First-principles data

a-InGaZnO (In:Ga:Zn = 1:1:2), Zn atom (neighbours O at 1.91, 1.96 and 1.99 Å; H at 1.69 Å; nearest metal Zn at 2.87 Å; 1.69 Å from the defect) at interstitial H (charge -1; as H on metal; nearest metals Zn at 1.7 Å, Zn at 1.7 Å, Zn at 2.7 Å, In at 2.9 Å and Zn at 3.0 Å) by r2SCAN (remark: not checked against measurements; a learned potential made the glass; usually not the lowest form at this charge; without the cell's charged background, about 0.2 eV higher per unit of positive charge; with the core hole its sign may differ) -> initial-state chemical shift of the Zn 1s binding energy from its mean in the defect-free film 0.20 eV, initial-state Zn 1s core-level binding energy shift relative to the same atom in the defect-free structure 0.40 eV
amorphous MgSiO3, reaction Si-O + H2O → Si-OH + H-O of one molecule with one Si-O bond, at one 1.71 Å bond picked for a low product, with the attacked Si bonded to 4 O, and the leaving O to 2 Si and 1 Mg at angles of 112° and 112° to the bond by PBE0-D3(BJ) on r2SCAN+rVV10 geometries (remark: the same calculation in r2SCAN+rVV10 missed its lab check on reaction energies; a learned potential made the glass; other bonds change too; the search is unsure in glasses with a metal; counted from a lower form of the glass) -> reaction energy ΔE referenced to the isolated molecule and the bare glass, negative if favorable -0.93 eV
a-InGaZnO (In:Ga:Zn = 5:1:6), O atom (bonded to 1 Ga and 2 Zn; 3.49 Å from the defect) at interstitial H (charge +1; as a hydroxyl; nearest metals Zn at 2.6 Å, In at 2.7 Å, In at 2.7 Å, In at 2.9 Å and Zn at 2.9 Å) by r2SCAN (remark: not checked against measurements; a learned potential made the glass; without the cell's charged background, about 0.2 eV higher per unit of positive charge; with the core hole its sign may differ) -> initial-state chemical shift of the O 1s binding energy from its mean in the defect-free film -0.50 eV, initial-state O 1s core-level binding energy shift relative to the same atom in the defect-free structure -0.05 eV
Ni/Si-terminated NiSi(111) with adsorbed SiH₂Cl by rev-vdW-DF2 -> Bader net charge Q_ads -0.06 e, adsorption-induced work function shift Δφ for a surface area of 1.16 nm² per adsorbate 0.08 eV, highest harmonic wavenumber of the adsorbate 2158 cm-1
Sn_Ga-H complex near the a-SiO₂/a-InGaZnO₄ interface, distance from interface 1 into the amorphous InGaZnO₄: 2.6 Å by HISS (remark: one site in one model; not checked against measurements) -> passivation energy with respect to molecular H₂ for E_F at midgap of amorphous InGaZnO₄ (exothermic < 0) -1.66 eV
the gas-phase reaction InH2(OH) → InH + H2O by CCSD(T)//PBE0-D3(BJ) (remark: not checked against measurements) -> ΔH‡ (298 K), one step 185.7 kJ/mol
free-standing HfO₂ slab (parent phase: monoclinic P21/c, orientation: (1̄11), cation layers: 6), bare, doped with 1 Al for Hf and 1 F for O per 44 Å² cell, dopants in the outermost cation layer by PBEsol on r2SCAN+rVV10 geometries (remark: not checked against measurements) -> solution energy (taking up corundum and HF and giving off monoclinic HfO2 and H2O) -0.475 eV per Al, ΔE_vac(doped) − ΔE_vac(undoped) with ΔE_vac taken as dopant-side face minus far face -0.07 eV
amorphous Si₃N₄ with surface densities of 4.3 NH₂ and 4.3 NH per nm², WOCl4 adsorbed, in-plane cell area 1.16 nm², pressure of the gas 10 Pa by transition-state theory on rev-vdW-DF2//r2SCAN+rVV10 (remark: not checked against measurements; includes a surface proton's move; one patch of a glass that a learned potential made; the slab has a lower form) -> log10 of the fractional coverage of physisorbed or chemisorbed intact molecules in equilibrium with the gas at 250 °C, not counting reactions 0.0
tetragonal (P42/nmc) ZrO₂:Ca with Ca at a cation-site fraction of 3.12% and compensating V_O at an O-site fraction of 1.56%, Zr₃₁CaO₆₃ SQS supercell, one configuration, matched to the polar phase's (111) plane at +2% biaxial strain, own lowest-energy orientation by PBEsol (remark: not checked against measurements; the tetragonal cell is distorted, and is tetragonal only on average) -> one third of the trace of the optical dielectric tensor 5.44
bond scission of adsorbed SiF₃CH₃ that gives CH₃* and SiF₃* on Si-terminated WSi₂(112) with the tetragonal crystal structure by harmonic transition-state theory on optB88-vdW//rev-vdW-DF2 (remark: the same calculation in rev-vdW-DF2 missed its lab check on barriers) -> log10 of the forward rate coefficient in s⁻¹ at 200 °C -4.3, log10 of the forward rate coefficient in s⁻¹ at 300 °C -1.5, log10 of the forward rate coefficient in s⁻¹ at 400 °C 0.4, log10 of the reverse rate constant in s⁻¹ at 300 °C, per site at unit coverages -9.0, log10 of the reaction probability per gas-surface collision at 300 °C -14.0
t-phase HfO₂ (space group P42/nmc) with 12.5 cation% Gd and 12.5 cation% Nb, fully relaxed, single Hf₂₄Gd₄Nb₄O₆₄ SQS by PBEsol (remark: the same calculation in r2SCAN+rVV10 missed its lab check) -> total energy relative to the ferroelectric orthorhombic phase (Pca21) 0.3 meV per formula unit
a 3-layer stack of H-MoTe2 in AbA BcB CaC stacking, sites lettered from the bottom, anions in capitals by LDA (remark: not checked against measurements) -> valence band edge E_v relative to the vacuum above the top surface -5.075 eV, E_C − E_vac,top -4.236 eV